First-principles data

formula & space group & case & method & result \\
\hline
CsHg2Br5 & P21/m & - & G0W0 with spin-orbit coupling & calculated bandgap energy 3.83 eV \\
geikielite (TiMgO$_{3}$) & R-3, rhombohedral & - & a fit to the RPA's screening (on r²SCAN's bands) & range-separation parameter of the model dielectric function 1.45 Å⁻¹ \\
rocksaline MoMgN$_{2}$ & - & - & DD-r²SCANH with spin-orbit coupling & E$_{g}$^dir − E$_{g}$ (DD-r2SCANH) 0.98 eV \\
Ag-Cd compound Ag$_{6}$Cd & R-3, rhombohedral & (21-31) surface plane & r²SCAN & E$_{vac}$ − E$_{F}$ 4.34 eV \\
Zr3InN & Cmcm & - & r²SCAN & mass density 7.21 g/cc; ΔE vs. competing phases -52 meV per atom; cohesive energy (E$_{coh}$) 5.90 eV/atom; D(E$_{F}$) 0.48 per eV per atom \\
CaB$_{2}$C$_{6}$ & Amm2, orthorhombic & - & a fit to the RPA's screening (on r²SCAN's bands) & range-separation parameter of the model dielectric function 1.25 Å⁻¹ \\
Hf-Zn-Al compound Hf$_{2}$ZnAl$_{3}$ & R-3m, rhombohedral & - & r²SCAN & mass density 8.30 g/cc; ΔE vs. competing phases -27 meV per atom; cohesive energy (E$_{coh}$) 4.66 eV/atom; D(E$_{F}$) 0.33 per eV per atom \\
BaLa$_{2}$O$_{2}$ (barium lanthanum oxide) & I4/mmm, tetragonal & (103) surface plane & r²SCAN & E$_{vac}$ − E$_{F}$ 2.61 eV \\